Computed values

DFT (r2SCAN) gives the (101) surface plane of monoclinic ZnAlSiN3 (P2_1) a surface energy σ of 1.96 J/m². DFT (r2SCAN) predicts that the (11-23) surface plane of hexagonal ordered MoGe0.5Si0.5 (P-6m2) has a surface energy σ of 2.20 J/m². DFT (r2SCAN) gives the (001) surface of MgSe2 (Pnnm) a surface energy σ of 0.47 J/m². DFT (r2SCAN) gives the (20-21) surface plane of hexagonal CaHf3B8 (P6/mmm) a surface energy σ of 2.56 J/m². r²SCAN+rVV10 predicts that the (0001) surface plane of trigonal AlSiCN (P3m1) (remark: may be polar) has a surface energy σ of 3.81 J/m². r²SCAN+rVV10 gives the (321) surface plane of tetragonal trifluorosulfonium tetrafluoroborate (I-4) (remark: perhaps lowered by a distortion) a surface energy σ of 0.08 J/m². DFT (r2SCAN) predicts that the (0001) surface plane of trigonal Pt7Al3O6 (P-3m1) has a surface energy σ of 1.60 J/m². r²SCAN+U gives the (100) surface plane of orthorhombic CaSmFeO4 (Aem2) a surface energy σ of 1.14 J/m².